crystal, symmetry, theory, result
CuGaI4, #82, "HSE06, on r2SCAN+rVV10's cells", rate of change of the HSE06 band gap with pressure -202.1 meV per GPa
CsInCl3, #225, "HSE06, on r2SCAN+rVV10's cells", rate of change of the HSE06 band gap with pressure -294.4 meV per GPa
Ca3LaSbTe3, #132, "HSE06, on r2SCAN's cells", rate of change of the HSE06 band gap with pressure -60.6 meV per GPa; band-gap deformation potential ∂Eg/∂ln V calculated with HSE06 2.62 eV
Ba3(CN2)2Te, #164, "HSE06, on r2SCAN's cells", rate of change of the HSE06 band gap with pressure -39.0 meV per GPa
LiCu3S2, #4, "HSE06, on r2SCAN's cells", rate of change of the HSE06 band gap with pressure -111.5 meV per GPa
vacancy-ordered double perovskite Cs2TeBr6, -, "HSE06, on r2SCAN+rVV10's cells", rate of change of the HSE06 band gap with pressure -157.7 meV per GPa
Cu2MgAl2Te5, #5, "HSE06, on r2SCAN's cells", rate of change of the HSE06 band gap with pressure 95.3 meV per GPa
KAt, #221, "HSE06, on r2SCAN+rVV10's cells", rate of change of the HSE06 band gap with pressure 100.0 meV per GPa